Calculated properties

DFT (PBEsol) run on CrN₂ [#194] finished: volume = 8 Å3/atom
hybrid DFT (HSE06) run on Zr₄MoHfN₆ [#6], +2.4% uniaxial strain along [001], other dimensions held finished: DOS within ~0.4 eV of EF = 0.252 states/eV per atom
DFT (PBEsol) run on Ti₂N₂S [#36], -2% uniaxial strain along [001] finished: E_strain = 1.357 meV atom⁻¹, uniaxial stress (+ tensile, − compressive) = -1.157 GPa
DFT (PBEsol) run on SnPdU [#194] finished: DOS within ~0.2 eV of EF = 1.400 states/eV per atom, electron spin polarization in an energy window around EF = 52.15 %